Calculated properties

* Hf5Rh4Zn [P4/mmm]: HSE06 density of states within about 0.2 eV of the Fermi level 0.540 states/eV per atom
* BaMg2Sn2 [No. 129], (100) face, 7.3 Å thick film: r2SCAN density of states within about 0.2 eV of the Fermi level 0.351 states/eV per atom
* Au2Cu2PdZn2, (001)-oriented film, around 12 Å in thickness, indices relative to the ordered structure's axes: HSE06 (remark: doubtful) density of states within about 0.2 eV of the Fermi level 0.240 states/eV per atom
* Au2InNi, (100)-oriented film, ~8 Å thick ({110} of the parent tetragonal lattice): PBEsol (remark: doubtful) density of states within about 0.2 eV of the Fermi level 0.558 states/eV per atom
* PdAuBi6 [R-3], (11-20) surface, 10.5 Å film: r2SCAN density of states within about 0.2 eV of the Fermi level 0.398 states/eV per atom
* DyO2Rb [No. 166]: r2SCAN density of states within about 0.2 eV of the Fermi level 1.078 states/eV per atom, mean Fermi velocity 0.564 10⁵ m/s, spin polarisation near the Fermi level -100 %, largest spin moment on one atom 4.889 μB
* LaY4Au5, (110) film, about 10 Å thick, with Ag for the outermost Au: HSE06 (remark: doubtful) density of states within about 0.2 eV of the Fermi level 0.764 states/eV per atom
* OSc2Zr [No. 194], (10-10) face, 13.6 Å thick film: LDA density of states within about 0.2 eV of the Fermi level 0.980 states/eV per atom
* CoSn4 [Ccce], (010) surface, 5.7 Å film: HSE06 (remark: doubtful) density of states within about 0.2 eV of the Fermi level 0.505 states/eV per atom
* Mo4BSi [P4/mcc], (110) surface, 8.1 Å film: PBEsol density of states within about 0.2 eV of the Fermi level 0.856 states/eV per atom
* Co4CuSc5 [No. 123], (110) face, 6.5 Å thick film: PBEsol density of states within about 0.2 eV of the Fermi level 0.921 states/eV per atom
* Hf2In3Zr, (010)-oriented film, ~13 Å thick ({110} of the parent tetragonal lattice), outermost In replaced by Cd: optB88-vdW density of states within about 0.2 eV of the Fermi level 0.879 states/eV per atom
* Hf2MnRh [No. 225], (110) face, 9.0 Å thick film: PBEsol density of states within about 0.2 eV of the Fermi level 0.814 states/eV per atom, spin polarisation near the Fermi level -46.30 %, largest spin moment on one atom 2.378 μB
* Al3RuTa2 [No. 194], (10-10) face, 8.8 Å thick film: r2SCAN density of states within about 0.2 eV of the Fermi level 0.595 states/eV per atom
* RuTa2 [No. 139], (001) face, 9.7 Å thick film: HSE06 density of states within about 0.2 eV of the Fermi level 1.122 states/eV per atom
* Al3TiZr2 [No. 194], (10-10) face, 14.0 Å thick film: rev-vdW-DF2 density of states within about 0.2 eV of the Fermi level 1.088 states/eV per atom
* Co4Ge4ScSn2 [No. 121], (001) face, 12.4 Å thick film: HSE06 density of states within about 0.2 eV of the Fermi level 0.341 states/eV per atom
* La3RuSn, (010)-oriented film, about 7 Å thick, orientation given in the ordered crystal's axes, with lutetium in place of the outermost lanthanum: BEEF-vdW density of states within about 0.2 eV of the Fermi level 1.108 states/eV per atom
* MoPt4 [No. 87]: r2SCAN density of states within about 0.2 eV of the Fermi level 0.874 states/eV per atom
* MnTa2W [No. 225], (110) face, 6.6 Å thick film: HSE06 density of states within about 0.2 eV of the Fermi level 0.610 states/eV per atom, spin polarisation near the Fermi level -34.67 %, largest spin moment on one atom 3.846 μB
* CoTi4Zn3 [No. 123]: PBEsol density of states within about 0.2 eV of the Fermi level 0.746 states/eV per atom, shear modulus (Hill average) 31.74 GPa, Young's modulus (Hill average) 88.51 GPa, elastic constant C11 178.7 GPa, elastic constant C12 118.9 GPa, elastic constant C13 129.5 GPa
* MoPt5 [Cmmm], (010) surface, 11.8 Å film: TM density of states within about 0.2 eV of the Fermi level 1.273 states/eV per atom
* Al3NiY3Zn2 [No. 189]: HISS density of states within about 0.2 eV of the Fermi level 0.428 states/eV per atom
* Mo3Nb2Ti [No. 38], (010) face, 4.6 Å thick film: r2SCAN density of states within about 0.2 eV of the Fermi level 1.245 states/eV per atom
* LaRuSn [No. 12], (001) face, 19.9 Å thick film: r2SCAN density of states within about 0.2 eV of the Fermi level 0.432 states/eV per atom
* BMg2Pd2Pt4 [No. 139], (101) face, 4.6 Å thick film: r2SCAN density of states within about 0.2 eV of the Fermi level 0.660 states/eV per atom
* Mo2NbV [No. 225], (110) face, 4.4 Å thick film: PBEsol density of states within about 0.2 eV of the Fermi level 1.129 states/eV per atom
* In3Mg4 [No. 71], (001) face, 11.1 Å thick film: MGGAC (remark: doubtful) density of states within about 0.2 eV of the Fermi level 0.460 states/eV per atom
* Hg2Yb, (11-20)-oriented film, t ≈ 10 Å, outermost Hg atoms replaced with Au: LDA (remark: doubtful) density of states within about 0.2 eV of the Fermi level 0.429 states/eV per atom
* Au2NiPdSn6 [No. 14], (010) face, 9.6 Å thick film: HSE06 density of states within about 0.2 eV of the Fermi level 0.382 states/eV per atom
* Nb4PdTa5 [No. 123], (110) face, 9.3 Å thick film: rev-vdW-DF2 density of states within about 0.2 eV of the Fermi level 1.101 states/eV per atom
* Al2MoRu3 [No. 123]: OFR2 density of states within about 0.2 eV of the Fermi level 0.638 states/eV per atom